1. amorphous InGaZnO4 of low density (5.24 g/cm³), In atom (with a share of the trapped electrons; neighbours O at 2.12, 2.27 and 2.35 Å; nearest metal Zn at 3.06 Å; 4.08 Å from the defect) at interstitial H (charge -1; as a hydroxyl; nearest metals Ga at 2.4 Å, Zn at 2.8 Å, In at 2.9 Å, Ga at 3.0 Å and Ga at 3.2 Å): r²SCAN (remark: such values missed their lab check, which had only other elements; a learned potential made the glass; it may ionize in a larger cell; metals trap two of the electrons, and in HSE06 such forms are almost never as stable as charge +1; includes a lasting rearrangement of the glass) quadrupole coupling C_Q of ¹¹⁵In -314 MHz, field-gradient asymmetry η 0.65
2. a free-standing (101) film of 6 cation layers cut from polar orthorhombic (Pca21) HfO2, polar axis c, 1×2 cell, with 1 × (O²⁻ added on the positive face and O²⁻ taken off on the negative face) per 73 Å² cell: r2SCAN+rVV10 (remark: the same calculation in HSE06 missed its lab check; the k-mesh can miss a band edge) ionisation energy (from the bulk band edge, polarization's positive face) 7.02 eV, ionisation energy (from the bulk band edge, polarization's negative face) 6.75 eV
3. amorphous SiO₂ surface bearing 4.1 OH groups per nm², inhibitor layer of hexafluoroacetylacetone (enol) (bound by Hhfac + OH* → C5HO2F6* + H2O), simulation cell cross-section 1.45 nm²: r2SCAN+rVV10 (remark: this method missed its lab check on layers' densities and losses; one patch of a glass that a learned potential made; the full layer is unfavourable at 200 °C and 100 Pa; the slab has a lower form; this layer may not form) saturation coverage (until sites run out or further molecules gain over 0.5 eV less than the first) 2.8 molecules per nm²
4. dangling bond on an N atom bonded to two Si, near the Si₄O₅N₂–Si(001) interface, 3.7 Å into the a-Si₄O₅N₂ from interface 2: HSE06 (remark: one site in one model; shallow levels aren't counted) stable charge across the gap of Si -1 e
5. a free-standing (01-12) film of 7 cation layers cut from α (corundum, R-3c) Ga2O3, indexed on a 5.0 × 5.0 × 13.4 Å cell, bare: one-shot HSE06 on r2SCAN+rVV10 orbitals and geometries (remark: not checked against measurements; the k-mesh can miss a band edge) ionisation energy (face with the higher vacuum level) 8.46 eV, ionisation energy (face with the lower vacuum level) 7.14 eV, electron affinity (face with the higher vacuum level) 4.98 eV, electron affinity (face with the lower vacuum level) 3.66 eV, computed band gap (counting any surface states) 3.48 eV
6. bare, unpassivated NiSi(010) (space group No. 62, Pnma setting, b shortest), Cl atom (in ClH2Si; bonded to Si, and to Ni of the surface) of reacted SiH2Cl2 (split into ClH2Si (on Ni and Si) and Cl (on Si)), adsorbed at a surface density of 0.89 × 10¹⁴ per cm²: r2SCAN+rVV10 (remark: the thin slab distorts; the surface is metastable, as it has a lower form; other products may be lower) bond length Cl-Si 2.15 Å, bond length Cl-Ni (to the surface) 2.45 Å, height above the adsorbate-free surface's top heavy atom 2.5 Å
7. the gas-phase abstraction Ir(EtCp)(chd) + OH → Ir(cyclo[C(CH2CH2)CHCHCHCH])(chd) + H2O, chd: 1,3-cyclohexadiene: PBE0-D3(BJ)//ωB97X-D3(BJ) (remark: the same calculation in ωB97M-V missed its lab check on activation energies) activation enthalpy at 298 K (from separated reactants, doublet path) -21.8 kJ/mol
8. perovskite PbZrO3, stress-free, space group R3c, pseudocubic axes a ≤ b ≤ c, single domain at 0 K and fixed strain: r2SCAN+rVV10 with PBEsol's Born charges and ε∞ (remark: not checked against measurements; the cell is polar, so this may be a frozen ferroelectric's response) lowest principal static permittivity 44.9, middle principal static permittivity 89.2, highest principal static permittivity 90.7
9. F–H bond scission in adsorbed HF to give adatoms on oxygen-precovered Mo(110) (10.7 O atoms/nm²), cell cross-section 1.12 nm^2: rev-vdW-DF2 (remark: this method missed its lab check on clean surfaces' barriers; the layer has a lower arrangement that the search missed) activation barrier from the adsorbed reactant 0.76 eV, energy of the transition state relative to the gas-phase reactant 0.35 eV, energy of the transition state less that on the clean surface, both relative to the gas 0.56 eV
10. amorphous SiO2 on amorphous InGaZnO4, In atom (bonded to 6 O at 2.07 to 2.32 Å; 2.0 Å into the amorphous InGaZnO4 from the interface) in a stack: PBEsol ΔSCF on HSE06 geometries (remark: atoms' shifts narrowly missed their lab check; one small model of the interface) core-level In 3d binding-energy shift (relative to the mean line inside the amorphous InGaZnO4) -0.24 eV, initial-state part of the In 3d shift (relative to the mean line inside the amorphous InGaZnO4) -0.32 eV, final-state (screening) part of the In 3d shift (relative to the mean line inside the amorphous InGaZnO4) 0.08 eV
11. ZrCl₄ adsorbate on the clean (111) surface of copper, 1.14 intact molecules per nm²: r2SCAN+rVV10 net Bader charge on the adsorbate -0.43 e, work function change on adsorption 0.06 eV
12. 2-atom Ta nanocluster on the hydroxylated α-Al₂O₃(0001) surface carrying 15.3 bridging OH per nm², lowest in energy among the heaped or upright isomers: r2SCAN+rVV10 shortest Ta-Ta distance within the cluster 2.26 Å, shortest distance to a surface H atom 2.10 Å, net Bader charge on the cluster 0.27 e, net Hirshfeld spin moment on the cluster 0.2 μB, adhesion energy against the free cluster frozen in this shape (positive if bound) 2.25 eV
13. diamond cubic Si [Fd-3m, no. 227], complex formed by a hydrogen interstitial defect and a single vacancy, charge 0, spin 1/2, about Cs symmetry, nucleus: Si with 4 Si at 2.35 to 2.36 Å, 5.89 Å from the atom with the most spin: HSE06 net spin on the atom (in its Voronoi cell) 0.015 electrons, net s spin on the atom (in its PAW sphere) 0.001 electrons, net p spin on the atom (in its PAW sphere) 0.006 electrons
14. a-InZnO (In:Zn = 2:1), In atom (with a share of the trapped electrons; neighbours O at 2.10, 2.17, 2.20, 2.22 and 2.28 Å; nearest metal In at 2.94 Å; 3.91 Å from the defect) at interstitial H (charge -1; as a hydroxyl; nearest metals In at 2.6 Å, Zn at 2.7 Å, In at 2.7 Å, In at 2.7 Å and Zn at 2.8 Å): LAK on r2SCAN geometries (remark: such values missed their lab check, which had only other elements; a learned potential made the glass; it may ionize in a larger cell; metals trap two of the electrons, and in HSE06 such forms are almost never as stable as charge +1; the sign means little, as η is near 1) quadrupole coupling C_Q of ¹¹⁵In -150 MHz, field-gradient asymmetry η 0.94
15. Al(CH₃)F on Rh(111): rev-vdW-DF2 (remark: some starts fell apart, so it may be short-lived) shortest bond from adsorbate Al to surface Rh 2.44 Å, shortest bond from adsorbate C to surface Rh 2.17 Å, Al-C bond length within the adsorbate 2.32 Å, C-H bond length within the adsorbate 1.10 Å, Al-F bond length within the adsorbate 1.66 Å
16. perovskite SrTiO₃:La,Ga (2 La_Sr + 2 Ga_Ti per 8 f.u.), one quasi-random cell, stress-free, space group Amm2, pseudocubic axes a ≤ b ≤ c: LDA (remark: not checked against measurements) lattice constant a 3.836 Å, lattice constant b 3.859 Å, lattice constant c 3.859 Å, volume per formula unit 57.12 Å³, mean bond angle at the anions that join octahedra 167.0 degrees, largest deviation of a cell angle from 90° 0.3 degrees
17. ferroelectric LiNbO₃, copper interstitial defect: HSE06 (remark: a lower state may be missing; less sure for a partly filled d or f shell; a charge may not be stable; an unsure finite-size correction; the carriers may be the host's own; the host's gap is unsure; the guest may have taken a host atom's site; this method missed its lab check) transition level above valence band (+5/+4) 0.16 eV, transition level below conduction band (+5/+4) 5.07 eV
18. the reaction SiHOH* → OH* + SiH* on Ru(10-15): RPBE//rev-vdW-DF2 (remark: not checked against measurements) reaction energy (each species adsorbed separately) -0.64 eV
19. RuTi [Pm-3m, no. 221], Cu solute, chemical potentials bounded by the elemental phases or spontaneous vacancy formation, competing compounds not considered: r²SCAN (remark: this method missed its lab check; may not be converged with the cell's size; this route is in doubt) equilibrium activation energy of diffusion by Ti vacancies, from its most stable site (Ru-rich) 5.16 eV, equilibrium activation energy of diffusion by Ti vacancies, from its most stable site (Ti-rich) 8.76 eV
20. non-crystalline In–Ga–Zn oxide with [In]:[Ga]:[Zn] = 2:2:1, Ga atom (bonded to 4 O at 1.82 to 1.89 Å) (the lower in coupling of 2 such), melt-quench model no. 4, without defects: HSE06 on r2SCAN geometries (remark: such values missed their lab check; a learned potential made the glass) quadrupole coupling C_Q of ⁷¹Ga 10.2 MHz
21. rock-salt MgO, calcium substituting for magnesium, neutral charge state, defect density 1×10²⁰ cm⁻³: HSE06 (partly with r2SCAN force constants) + T-matrix and Boltzmann transport (remark: the same calculation in r2SCAN missed its lab check) lattice thermal conductivity at 300 K (with only the defect's mass change) 51.3 W/(m K), lattice thermal conductivity at 300 K (with only the defect's force-constant change) 49.8 W/(m K)
22. reaction Ir(Me-amd)(CO)2* → Ir(CH3NC(CH2)NCH3)(CO)2* + H* on Si-terminated IrSi(011) (axes b < a < c), Me-amd: N,N'-dimethylacetamidinate: r2SCAN+rVV10//rev-vdW-DF2 (remark: the same calculation in rev-vdW-DF2 missed its lab check) activation barrier from the adsorbed reactant 1.14 eV, energy of the transition state relative to the gas-phase reactant -3.01 eV
23. P substituting for Cu at the (101)[010] symmetric tilt grain boundary in θ-CuAl₂, solute coverage 1.08 atoms/nm²: PBEsol + Landauer transport (remark: the same calculation in r2SCAN missed its lab check on pure metals' clean boundaries; a lower structure of the clean boundary exists; the solute hardly binds there; the solute's site lies off the boundary plane; may not be converged) specific resistance added to the clean boundary's 0.123 fΩ m², specific resistance 0.761 fΩ m², mean electron reflection probability 43.5 %, Landauer conductance per area 0.5716 ×10¹⁵ S/m²
24. bare Co(0001), reaction MoF6 → MoF5* + F*, 0.84 nm² cell, gas at 10 Pa: transition-state theory on optB88-vdW//r2SCAN+rVV10 (remark: r2SCAN+rVV10 missed its lab check on sticking probabilities; other bonds change too) log10 of the reverse rate constant in s⁻¹ (250 °C) 5.2
25. aqueous species WO₂Cl₂(OH)(H₂O)⁻, distorted coordination octahedron, total spin 0: B3LYP-D4/C-PCM with no outer waters shortest bond length from W to Cl 2.417 Å, longest bond length from W to Cl 2.585 Å, shortest bond length from W to oxo 1.731 Å, longest bond length from W to oxo 1.736 Å, bond length from W to hydroxide 1.939 Å, bond length from W to water 2.401 Å
26. SiHF₃/NbSi₂(10-12) (Si-terminated): rev-vdW-DF2 (remark: this method missed its lab check; some starts fell apart, so it may be short-lived) adsorption energy (negative if bound) -0.23 eV, formation energy (against HF(g), SiH4(g) and H2(g)) -4.14 eV
27. gas-phase reaction SbMe → Sb + Me: ωB97M(2)//PBE0-D3(BJ) bond dissociation enthalpy at 298 K 208.7 kJ/mol
28. a-GaZnO (Ga:Zn = 1:1), Zn atom (bonded to 3 O; to 4 O without the defect; 2.75 Å from the defect) at an O vacancy (charge 0; the missing O was bonded to 2 Ga and 2 Zn; nearest metals Ga at 1.4 Å, Ga at 1.6 Å, Zn at 2.3 Å, Zn at 2.8 Å and Zn at 2.9 Å): LAK on r2SCAN geometries (remark: such values missed their lab check; a learned potential made the glass) quadrupole coupling C_Q of ⁶⁷Zn 48.4 MHz
29. clean Si₀.₅Ge₀.₅(100)-p(2×2) with buckled dimers, surface Ge atom (bonded to 3 Si, and to C of the adsorbate; 0.5 Å below the adsorbate-free surface's top heavy atom) beside intact adsorbed hexafluoroacetylacetone (enol), adsorbed at a surface density of 0.82 × 10¹⁴ per cm²: r2SCAN on r2SCAN+rVV10 geometries (remark: one random arrangement of the alloy) Bader charge of Ge (ground state) 0.05 e, Bader charge of Ge (with the core hole, counting its charge) -0.58 e
30. tellurium–xenon neutral-atom pair in isolation, for the lowest-energy unrestricted determinant found: scalar-relativistic ωB97M-V (remark: unlike r2SCAN's) net number of unpaired spins (0.6 Å apart) 2, net number of unpaired spins (0.9 Å apart) 2
31. Pd₂Be [I4/mmm, no. 139]: LAK (remark: not checked against measurements) ballistic conductance per area (across the (001) plane) 0.755 ×10¹⁵ S/m², ballistic conductance per area (across the (100) plane) 0.842 ×10¹⁵ S/m², ballistic conductance per area (across the (110) plane) 0.832 ×10¹⁵ S/m², ballistic conductance per area (across the (101) plane) 0.820 ×10¹⁵ S/m², ballistic conductance per area (across the (111) plane) 0.835 ×10¹⁵ S/m², ballistic conductance per area (mean over all planes) 0.815 ×10¹⁵ S/m²
32. inward transport of carbon atoms at the (100)-oriented iridium surface, carbon coverage 1.7 nm⁻², from the most favorable site on the surface to the most favorable one at most 2.15 Å beneath it: rev-vdW-DF2 + harmonic transition-state theory (remark: the real surface reconstructs, unlike this one) log10 of the rate constant in s⁻¹ (200 °C) -15.1, log10 of the rate constant in s⁻¹ (300 °C) -10.2, log10 of the rate constant in s⁻¹ (400 °C) -6.8